Simulation summary

We ran r²SCAN with HSE06 band edges on a strontium dopant on an aluminum site in zinc-blende AlP (F-43m) (remark: this method missed its lab check) and found that its highest stable charge state is 1 e and its lowest stable net charge is -1 e.
When an added C atom (bonded to 3 W at 2.09 to 2.21 Å and 2 Hf at 2.23 to 2.38 Å; 1.4 Å outside the electrode's outer plane) at C on O's site (1.4 Å outside the electrode's outer plane) in a stack of monoclinic HfO2(010) between W(110) electrodes is calculated with PBEsol ΔSCF on r²SCAN geometries (remark: atoms' shifts narrowly missed their lab check; one small model of the interface; atoms move off their sites; the oxide's binding energies are probably too high), the C 1s BE (vs. EF, calibrated to one measured line) is 282.87 eV.
We ran rev-vdW-DF2 on adsorbed Al(C2H5)Cl → adsorbed Al(C2H5) + adsorbed Cl on θ-CuAl2(101) with Al/Cu termination (remark: the surface itself rearranges) and found that its r(Al···Cl) of the scissile bond in the transition structure is 2.82 angstrom, its transition-state imaginary-mode wavenumber with immobile slab atoms, sign dropped is 40 cm⁻¹, its net Bader charge on the adsorbate in the activated complex is -0.20 e and its ΔZPE‡ (forward) is -0.01 eV.
When N on Si's site next to Pt on Si's site in diamond cubic Si (Fd-3m) (in its lowest form at each charge) is calculated with DD-r²SCAN, the P_min (q = +1, EF at VBM), lowest principal value of the elastic dipole tensor Pij (P > 0 for expansion) is -24.4 eV, the intermediate principal value of the force dipole tensor (elastic dipole, positive for dilation of the crystal) in the +1 charge state, EF at the valence band top is -24.4 eV and the elastic dipole tensor, max. principal value (q = +1, EF at VBM, > 0 for expansion) is -1.6 eV.